BeCd<sub>4</sub>S<sub>2</sub>Te<sub>3</sub> (space group No. 160); DFT-r2SCAN; density 5.263 g/cm³; mean distance to the nearest neighbour 2.529 Å; lattice constant a 4.311 Å; lattice constant c 53.26 Å; mean distance from the Be site to its 4 nearest neighbours 2.469 Å